Simulation summary

HSE06 hybrid DFT predicts that V_Si near the interface of HfO$_{2}$ over SiO$_{2}$ on Si(110) (4.4 Å into the Si from interface 4, the lower (110) face of Si against SiO2, at a site bonded to 4 Si) (remark: one site in one model; a nearby site is lower; a lower state of another sort isn't counted; a broken-symmetry spin state; this method missed its lab check) has a transition level above valence band of Si (0/-1) of 0.71 eV, a transition level below conduction band of Si (0/-1) of 0.42 eV, a transition level above valence band of amorphous HfO2 (0/-1) of 3.28 eV, a transition level below conduction band of amorphous HfO2 (0/-1) of 2.27 eV, a transition level above valence band of amorphous SiO2 (0/-1) of 4.29 eV and a transition level below conduction band of amorphous SiO2 (0/-1) of 3.18 eV.
TASK gives interstitial O near the interface of ZrO$_{2}$/SiO$_{2}$ on Si(001) (0.9 Å into the amorphous SiO2 from interface 1, the upper (001) face of Si against SiO2, bonded to 2 Si at charge +1, bonded to 2 Si at charge -2) (remark: one site in one model; one charge is only metastable; its rebonding leaves an atom further out short of a bond; the defect moves or rebonds away from this site; not converged with the cell's size; the same calculation in HSE06 missed its lab check) a transition level above valence band of Si (+1/0) of -0.15 eV.
TASK gives a near-interfacial V_Si center in a Si$_{3}$N$_{4}$-on-Si(001) stack (9.3 Å into the Si from interface 1, at a site bonded to 4 Si) (remark: one site in one model; the defect moves or rebonds away from this site; the carrier is trapped on other atoms nearby; the same calculation in HSE06 missed its lab check) a transition level above valence band of Si (-1/-2) of 0.86 eV.
HSE06 hybrid DFT predicts that N on Si's site near the interface of nitrided SiO2 on Si(001) (4.2 Å into the Si from interface 1) (remark: one site in one model; this method missed its lab check) has a transition level above valence band of Si (+1/0) of 0.06 eV and a transition level above valence band of Si (0/-1) of 0.92 eV.
HSE06 hybrid DFT predicts that a Si vacancy near the interface of HfO2 on Si(001) (1.6 Å into the Si from interface 2, the lower (001) face of Si against HfO2, at a site bonded to 4 Si) (remark: one site in one model; the defect moves or rebonds away from this site; includes a wider rearrangement of the stack; not converged with the cell's size; this method missed its lab check) has a transition level above valence band of Si (+2/+1) of 0.34 eV, a transition level below conduction band of Si (+2/+1) of 0.79 eV, a transition level above valence band of amorphous HfO2 (+2/+1) of 3.19 eV and a transition level below conduction band of amorphous HfO2 (+2/+1) of 2.36 eV.
HISS gives a Si vacancy near the interface of Si2N2O on Si(001) (0.9 Å into the Si from interface 2, at a site bonded to 1 N + 1 O + 2 Si) (remark: one site in one model; the carrier is trapped on other atoms nearby; a broken-symmetry spin state; the same calculation in HSE06 missed its lab check) a transition level above valence band of Si (0/-1) of 1.11 eV.
TASK predicts that interstitial O near the interface of Hf0.5Zr0.5O2/SiO2 on Si(001) (1.5 Å into the amorphous SiO2 from interface 3, the second interface of SiO2 with Hf0.5Zr0.5O2, bonded to 1 O + 1 Si at charge 0, bonded to 2 Si at charge -2) (remark: one site in one model; one charge is only metastable; not converged with the cell's size; the same calculation in HSE06 missed its lab check) has a transition level above valence band of Si (0/-1) of -1.08 eV, a transition level above valence band of Si (0/-2) of -1.19 eV and a transition level above valence band of Si (-1/-2) of -1.30 eV.
HISS predicts that Al$_{2}$O$_{3}$/Si(001) interface with a nearby oxygen vacancy (5.3 Å into the amorphous Al2O3 from interface 2, the lower (001) face of Si against Al2O3, at a site bonded to 3 Al) (remark: one site in one model; a metastable level in HSE06; the same calculation in HSE06 missed its lab check) has a transition level above valence band of Si (+1/0) of 0.71 eV.